compound, functional, interface energy [J m⁻²]
ZrSi2/InAlP2(110) interface, r²SCAN, 0.53
WGe2 on β-Ga2O3(001), r²SCAN, 1.70
"ReSi/Si(001) interface, with Ge segregated at the interface", r²SCAN, 1.52
TiCu2Al/6H-SiC(000-1) interface, r²SCAN, 1.75
CuAl2/Cd2SeTe(110) interface, r²SCAN, 0.80
ScB12 on F-terminated diamond(001), r²SCAN, -1.99
Sn/AlSb(110) interface, r²SCAN, 0.40
SrGe on Si(001), r²SCAN, 0.52
TaV2 on GaN(0001), r²SCAN, -0.18
RhSi/ZnTe(110) interface, r²SCAN, 1.43
Sc3CoC4/CdZnTe2(110) interface, r²SCAN, -0.04
ErPt3/Ga2AsSb(110) interface, r²SCAN, 0.34
HfPt3/AlN(000-1) interface, r²SCAN, 2.00
RuAl/Si(110) interface, r²SCAN, 0.02
TiPt3/InP(001) interface, r²SCAN, 0.68
VPd3/SiGe(110) interface, r²SCAN, -0.48
Cr3Ge/AlGaN2(10-10) interface, r²SCAN, 2.72
Yb3Si5/O-terminated diamond(111) interface, r²SCAN, -4.52
Sc/c-BN(001) interface, r²SCAN, 0.57
"WSi2/Si(110) interface, with Sb segregated at the interface", r²SCAN, 1.71
Pt3Pb/diamond(001) interface, r²SCAN, 3.55
ZrC on F-terminated diamond(110), r²SCAN, -3.00
Mo/diamond(111) interface, r²SCAN, 3.44
Tb/ZnTe(110) interface, r²SCAN, -2.33
AuGa2/6H-SiC(000-1) interface, r²SCAN, 1.48
NbB/3C-SiC(001) interface, r²SCAN, 2.55
ScCu/InGaAs2(001) interface, r²SCAN, -0.97
Ca/InGaAs2(110) interface, r²SCAN, -3.30
ZrIr2/GaN(10-10) interface, r²SCAN, 1.22
W on Si(111), r²SCAN, 1.35
NiSi/InAs(110) interface, r²SCAN, 1.18
Lu3Si5 on β-Ga2O3(001), r²SCAN, -2.42